Calculated properties

r2SCAN+DMFT at 600 K with a fixed double counting predicts that Co2GdGe2 (I4/mmm, No. 139) has a resistivity's change with a tenth of the assumed scattering rate of 86 %.
r2SCAN+DMFT at 600 K with J = 1.1 eV and a fixed double counting predicts that Fe3Rh (P4/mmm) (j: 1.1, double counting: fixed, bands: r2scan, kelvin: 600) has a resistivity's change with a tenth of the assumed scattering rate of 6 %, a paramagnet's power factor at 600 K by DMFT of 0.0 μW/(cm K²) and a paramagnet's electronic thermal conductivity at 600 K by DMFT of 15.2 W/(m K).
r2SCAN+DMFT at 600 K with a fixed double counting gives LuMn6AlGe5 (P6mm) a resistivity's change with a tenth of the assumed scattering rate of 5 %, a paramagnet's power factor at 600 K by DMFT of 0.1 μW/(cm K²) and a paramagnet's electronic thermal conductivity at 600 K by DMFT of 8.2 W/(m K).
r2SCAN+DMFT at 600 K with a fixed double counting gives Co4GaGeMn2 (R-3m, No. 166) a resistivity's change with a tenth of the assumed scattering rate of 21 %, a paramagnet's power factor at 600 K by DMFT of 0.4 μW/(cm K²) and a paramagnet's electronic thermal conductivity at 600 K by DMFT of 8.8 W/(m K).
r2SCAN+DMFT at 600 K with J = 1.3 eV and a fixed double counting gives BCo6Si2 (P-62m, No. 189) (j: 1.3, double counting: fixed, bands: r2scan, kelvin: 600) a resistivity's change with a tenth of the assumed scattering rate of 35 % and a paramagnet's electronic thermal conductivity at 600 K by DMFT of 18.4 W/(m K).
r2SCAN+DMFT at 600 K with a fixed double counting gives Cr3Pt5 (Cmmm, No. 65) a resistivity's change with a tenth of the assumed scattering rate of 10 %, a paramagnet's power factor at 600 K by DMFT of 0.0 μW/(cm K²) and a paramagnet's electronic thermal conductivity at 600 K by DMFT of 19.9 W/(m K).
r2SCAN+DMFT at 600 K predicts that cubic strontium nickelate has a resistivity's change with a tenth of the assumed scattering rate of 87 %.
r2SCAN+DMFT at 600 K with a fixed double counting gives brezinaite (Cr3S4) (C2/m, No. 12) a resistivity's change with a tenth of the assumed scattering rate of 3 %, a paramagnet's power factor at 600 K by DMFT of 0.6 μW/(cm K²) and a paramagnet's electronic thermal conductivity at 600 K by DMFT of 2.6 W/(m K).
r2SCAN+DMFT at 600 K with J = 1.25 eV and a fixed double counting predicts that Heusler Co2GeTi (j: 1.25, double counting: fixed, bands: r2scan, kelvin: 600) has a resistivity's change with a tenth of the assumed scattering rate of 18 % and a paramagnet's electronic thermal conductivity at 600 K by DMFT of 6.1 W/(m K).
r2SCAN+DMFT at 600 K with a fixed double counting gives χ-C2Fe5 a resistivity's change with a tenth of the assumed scattering rate of 10 %, a paramagnet's power factor at 600 K by DMFT of 0.0 μW/(cm K²) and a paramagnet's electronic thermal conductivity at 600 K by DMFT of 16.0 W/(m K).
r2SCAN+DMFT at 600 K with a fixed double counting predicts that Fe4Ti5V (P4/mmm, No. 123) has a resistivity's change with a tenth of the assumed scattering rate of 84 %.
r2SCAN+DMFT at 600 K with a fixed double counting gives Mn2Sm (Cmcm, No. 63) a resistivity's change with a tenth of the assumed scattering rate of 3 %, a paramagnet's power factor at 600 K by DMFT of 0.2 μW/(cm K²) and a paramagnet's electronic thermal conductivity at 600 K by DMFT of 10.2 W/(m K).